Computed values

## Li2PdSb in F-43m
r²SCAN results
DOS within ~0.2 eV of E_F: 0.307 states/eV per atom
⟨v_F⟩: 8.216 10⁵ m/s

## ZrNbCN in P2_1/m
PBEsol results
bulk resistivity at room temperature: 21 μΩ·cm